Calculated properties

With DD-PBE0 on HSE06 geometries, we obtain for substitutional sulfur (SC) in diamond (carbon) (charge +1, spin 1/2, about C3v symmetry) a total spin population on the C atoms of 0.64 electrons and a total spin population on the S atoms of 0.36 electrons.
Calculations on a carbon–oxygen defect pair (CN–ON) in sinoite (disilicon dinitride oxide) (charge +1, spin 1/2, about C1 symmetry) with HSE06 hybrid DFT yield a total spin population on the C atoms of 0.80 electrons, a total spin population on the N atoms of 0.09 electrons, a total spin population on the O atoms of 0.06 electrons and a total spin population on the Si atoms of 0.05 electrons.
Calculations on Cl on C's site next to vanadium (V, which isn't a vacancy) on Si's site in 4H-SiC (P63mc) (4H polytype, charge -1, spin 3/2, on the hexagonal site of C and the hexagonal site of Si, about Cs symmetry) with DD-PBE0 on HSE06 geometries yield a total spin population on the C atoms of 0.21 electrons, a total spin population on the Cl atoms of 0.10 electrons, a total spin population on the Si atoms of 0.40 electrons and a total spin population on the V atoms of 2.29 electrons.
Calculations on a carbon–carbon defect pair (CO–CO) in hafnium dioxide (Pca2<sub>1</sub>, no. 29) (charge +1, spin 1/2, on the O site with 4 Hf at a mean 2.18 Å and the O site with 4 Hf at a mean 2.18 Å, about C1 symmetry) with DD-PBE0 on HSE06 geometries (remark: the electron may be partly the host's own) yield a total spin population on the C atoms of 0.55 electrons, a total spin population on the Hf atoms of 0.26 electrons and a total spin population on the O atoms of 0.19 electrons.